Simulation summary

Q: What does optB88-vdW//rev-vdW-DF2 give for the reaction HfHNF* → HfHN* + F* on Hf/N-terminated HfN(100) (remark: the same calculation in rev-vdW-DF2 missed its lab check)?
A: The energy barrier for the surface reaction from the adsorbed initial state is 1.15 eV.

Q: What does rev-vdW-DF2 give for Ir(CH2CH)(C2H4)(a) → Ir(CH2CH)(a) + C2H4(a) on the iridium (100) surface (remark: this method missed its lab check; the saddle is mainly another motion than the bond's breaking)?
A: The energy barrier for the surface reaction from the adsorbed initial state is 0.72 eV.

Q: What does optB88-vdW//rev-vdW-DF2 give for Al(CH3)2F(a) → Al(CH3)F(a) + CH3(a) on the platinum (111) surface (remark: the same calculation in rev-vdW-DF2 missed its lab check; a bond is so stretched that an adsorbate may be little more than its pieces; further bonds break past the saddle)?
A: The energy barrier for the surface reaction from the adsorbed initial state is 0.05 eV.

Q: What does r2SCAN+rVV10//rev-vdW-DF2 give for the reaction Ru(acac)2(CO)2* → Ru(CH3C(O)CHC(CH2)O)(acac)(CO)2* + H* on Ru(0001) precovered with 15.7 Zn per nm² (1.59 nm² cell, acac: acetylacetonate) (remark: the same calculation in rev-vdW-DF2 missed its lab check on clean surfaces' barriers)?
A: The energy barrier for the surface reaction from the adsorbed initial state is 1.36 eV and the ETS − E(gas-phase reactant) is 0.69 eV.

Q: What does rev-vdW-DF2 give for CH3OH(a) → CH3(a) + OH(a) on the rhodium (100) surface (remark: this method missed its lab check)?
A: The energy barrier for the surface reaction from the adsorbed initial state is 1.38 eV and the ETS − E(gas-phase reactant) is 0.71 eV.

Task: estimate the optB88-vdW//rev-vdW-DF2 result for the surface step Al(C2H5)Cl2* → AlCl2* + C2H5* on aluminum/copper-terminated θ-CuAl2(101) (remark: the same calculation in rev-vdW-DF2 missed its lab check).
Answer: energy barrier for the surface reaction from the adsorbed initial state 0.87 eV and ETS − E(gas-phase reactant) -0.67 eV

Q: What does optB88-vdW//rev-vdW-DF2 give for the reaction Ni(iPr-dad)2* → Ni(CH3CH(CH3)NCHCHNC(CH3)CH3)(iPr-dad)* + H* on Al/Ni-terminated NiAl(110) precovered with 8.5 H per nm² (1.64 nm² cell, iPr-dad: 1,4-diisopropyl-1,4-diazabutadiene) (remark: the same calculation in rev-vdW-DF2 missed its lab check on clean surfaces' barriers)?
A: The energy barrier for the surface reaction from the adsorbed initial state is 0.84 eV and the ΔΔE_TS (covered − clean, each vs. gas phase) is 0.30 eV.

Task: estimate the rev-vdW-DF2 result for RhCl(CO)2* scission to Rh(CO)2* + Cl* on Si-terminated RhSi (011) (MnP structure type, axis convention b < a < c) precovered by 20.2 Rh nm⁻² (1.58 nm² cell) (remark: this method missed its lab check on clean surfaces' barriers; the surface itself rearranges; an adsorbed state may be short-lived; it may split as it lands).
Answer: energy barrier for the surface reaction from the adsorbed initial state 0.06 eV

Q: What does rev-vdW-DF2 give for I transfer from Al(N(CH3)2)I* to the Al-terminated D023-ZrAl3(110) surface, forming Al(N(CH3)2)* + I* (remark: this method missed its lab check)?
A: The energy barrier for the surface reaction from the adsorbed initial state is 0.40 eV.

Task: estimate the RPBE//rev-vdW-DF2 result for the reaction cyclo[C(CH3)(SiCl)CHCHCHCH]* → (MeCp)* + SiCl* on Si-terminated HfSi(210) (axes b < c < a) (remark: a lower path, on which other bonds change too, may exist).
Answer: energy barrier for the surface reaction from the adsorbed initial state 0.63 eV

Q: What does rev-vdW-DF2 give for the reaction Ti(CH3CH(CH3)O)4* → Ti(CH3CH(CH3)O)3(CH3C(CH3)O)* + H* on Si-terminated C54-TiSi2(111) precovered with 7.7 CH3 per nm² (1.82 nm² cell) (remark: this method missed its lab check on clean surfaces' barriers; the surface itself rearranges; an adsorbed state may be short-lived; a lower path may have been missed)?
A: The energy barrier for the surface reaction from the adsorbed initial state is 2.13 eV.

Task: estimate the optB88-vdW//rev-vdW-DF2 result for the SiH3CH3* → CH3* + SiH3* step on Si-terminated NbSi2(10-12) already holding 3.9 N(CH3)2* per nm² (1.53 nm² cell) (remark: the same calculation in rev-vdW-DF2 missed its lab check on clean surfaces' barriers; an adsorbed state may be short-lived; the surface itself rearranges; the layer rearranges into a higher form than its reference, and a lower one may exist).
Answer: energy barrier for the surface reaction from the adsorbed initial state 2.36 eV